Simulation summary

(101)-oriented alpha-cristobalite SiO₂ with a silanol number of 4.9 OH/nm2 (all single silanols), reaction O-H* + ZrCp(NMe2)3 → O-Zr(NMe2)3* + CpH (first ligand exchange), in-plane supercell area of 1.63 nm²
functional: rev-vdW-DF2//r2SCAN+rVV10
remark: r2SCAN+rVV10 missed its lab check on barriers; a barrierless path may exist; a higher saddle may lie on the way; other bonds change too
backward activation energy from the adsorbed product complex: 1.30 eV

hydroxylated m-HfO₂(1̄11) (2.3 terminal OH nm⁻², 2.3 bridging OH nm⁻²), reaction O-H* + SiH2(NEt2)2 → O-SiH2(NEt2)* + HNEt2 (first ligand exchange), A = 1.31 nm² per surface cell
functional: r2SCAN+rVV10
remark: this method missed its lab check on barriers; a barrierless path may exist; a higher saddle may lie on the way; a lower path may exist; the by-product is still bonded; the reference surface relaxed to a lower form
backward barrier from the adsorbed products: 0.39 eV

clean (111) surface of Al, reaction Cl* + SiH3* → SiH3Cl (ligand's removal by a reducing agent's fragment; following SiH3Cl → SiH3* + Cl*; the grafted Si is bonded to one Al of the surface), A = 1.10 nm² per surface cell
functional: r2SCAN+rVV10
remark: not checked against measurements; its electronic state is in doubt
backward barrier from the adsorbed products: 0.74 eV

Si dangling bond back-bonded to two Si and one O near the SiO₂/Si(001) interface, 1.2 Å into the Si from interface 1, total charge +1, reaction: Si-H + H on an anion → bare Si + H2
functional: HSE
remark: one path at one site in one model; this method missed its lab check
backward barrier: 0.57 eV

Si(001)-(2×1) with SB steps lacking rebonded edge atoms and H passivation away from the reaction site, reaction SiCl3* + H* → SiCl2* + HCl(g) (elimination from an adsorbed fragment; the group's Cl leaves with the other site's H) at two neighbouring atoms of a step's edge (Si-SiCl3 and Si-H), A = 4.73 nm² per surface cell
functional: RPBE//r2SCAN+rVV10
remark: not checked against measurements; a lower path may exist; the path's product lies well above the lowest
backward barrier from the adsorbed products: 0.53 eV

an O vacancy near the interface of amorphous SiO2 on β-Ga2O3(-201), 0.4 Å into the amorphous SiO2 from interface 1, total charge +2, reaction: H in the O vacancy + H on a nearby anion → the vacancy + H2
functional: r²SCAN
remark: one path at one site in one model; an end point may not be fully relaxed; more than one step, with one saddle converged; the products have a lower arrangement; not checked against measurements
backward barrier: 1.06 eV

bare (111) facet of bixbyite-structured Y₂O₃, ligand transfer O* + COF2 → O-COF* + F*, which hands F to a top Y atom (originally bonded to 5 O), surface area of 1.94 nm² per cell
functional: r2SCAN+rVV10
remark: not checked against measurements; a higher saddle may lie on the way; the saddle covers only a later part of the step; the saddle covers only part of the step
barrier height for the reverse reaction: 1.45 eV

O vacancy near the SiO₂/strained-Si₀.₇₅Ge₀.₂₅(001) interface, strain set by Si, 2.0 Å into the amorphous SiO2 from interface 1, total charge 0, reaction: Si-Si + NH3 → Si-NH2 + H-Si
functional: HISS
remark: one path at one site in one model; an end point may not be fully relaxed; more than one step, with one saddle converged; the path dips below its end; not checked against measurements
backward barrier: 1.08 eV

O DB with two Al back bonds near the amorphous Al₂O₃/monolayer MoS₂ interface, 1.7 Å into the amorphous Al2O3 from interface 1, total charge 0, reaction: O-H + H′2 → O-H′ + HH′
functional: r2SCAN+rVV10
remark: one path at one site in one model; an end point may not be fully relaxed; more than one step, with one saddle converged; not checked against measurements
backward barrier: 1.15 eV

As_2O≡Ga• defect near the interface of Al₂O₃ on cation-ended In₀.₅Ga₀.₅As(001), 0.5 Å into the In0.5Ga0.5As from interface 2, the lower cation-terminated (001) face of In0.5Ga0.5As against Al2O3, total charge 0, reaction: Ga-F + H2O → Ga-OH + HF
functional: RPBE
remark: one path at one site in one model; an end point may not be fully relaxed; more than one step, with one saddle converged; the path dips below its end; not checked against measurements
backward barrier: 0.57 eV

oxygen vacancy (V_O) in the vicinity of the GeO₂/Ge(001) interface, 5.1 Å into the amorphous GeO2 from interface 2, total charge 0, reaction: Ge-Ge + a free H atom → Ge• + H-Ge, or a bridge of H
functional: LC-ωPBE
remark: one path at one site in one model; not checked against measurements
backward barrier: 2.37 eV

bare InAs(110) surface, etch step *InCl + Cl2(g) → *InCl-Cl + Cl (on 1 As), where Cl is shared with In (Cl2 splitting its Cl-Cl bond; once the site has reacted with 1 Cl2), surface area of 1.57 nm² per cell
functional: HSE06-D3(BJ)//r2SCAN+rVV10
remark: not checked against measurements; a barrierless path may exist; a higher saddle may lie on the way; a lower path may exist; the saddle covers only a later part of the step; the saddle covers only part of the step
barrier height for the reverse reaction: 0.11 eV

hydroxylated anatase TiO₂(001) with 4.7×10¹⁴ cm⁻² terminal OH groups, reaction O-Ti(OiPr)3* + H2O → O-Ti(OH)(OiPr)2* + iPrOH (co-reactant's ligand exchange; following O-H* + Ti(OiPr)4 → O-Ti(OiPr)3* + iPrOH; the grafted Ti is bonded to one O and one OH of the surface), A = 1.28 nm² per surface cell
functional: RPBE//r2SCAN+rVV10
remark: r2SCAN+rVV10 missed its lab check on barriers; a higher saddle may lie on the way; a lower path may exist; other bonds change too; the saddle covers only a later part of the step; the saddle covers only part of the step
backward barrier from the adsorbed products: 0.10 eV

hydroxylated (0001) surface of wurtzite-type ZnO, bearing 5.6 bridging OH groups per square nanometre, reaction O-InEt2* + H2O → O-InEt(OH)* + C2H6 (co-reactant's ligand exchange; following O-H* + InEt3 → O-InEt2* + C2H6; the grafted In is bonded to one O and one OH of the surface), A = 1.08 nm² per surface cell
functional: rev-vdW-DF2//r2SCAN+rVV10
remark: r2SCAN+rVV10 missed its lab check on barriers; a higher saddle may lie on the way; the barrier may be largely the molecule's release from another site; the polar slab has an unscreened field; the saddle covers only a later part of the step; the saddle covers only part of the step
backward barrier from the adsorbed products: 1.48 eV

H/GaN(0001), with the reaction site excluded from the H coverage, reaction SiH4(g) + NH2* → NH(SiH3)* + H2(g) (exchange with a surface group; the two bonds swap partners) at a surface Ga atom, three out of four top-layer atoms carry H, as does an Ga next to the site, 1.05 nm² simulation cell
functional: rev-vdW-DF2//r2SCAN+rVV10
remark: not checked against measurements; a higher saddle may lie on the way; the saddle covers only a later part of the step; the saddle covers only part of the step; the surface rearranged as it relaxed
backward barrier from the adsorbed products: 0.34 eV

otherwise H-covered Si(001) with a (2×1) reconstruction, reaction GeH3* + H* → GeH2* + H2(g) (elimination from an adsorbed fragment; the group's H leaves with the other site's H) at the two atoms of one dimer (Ge-GeH3 and Ge-H), A = 2.36 nm² per surface cell
functional: RPBE//r2SCAN+rVV10
remark: not checked against measurements; the path's product lies well above the lowest
backward barrier from the adsorbed products: 0.02 eV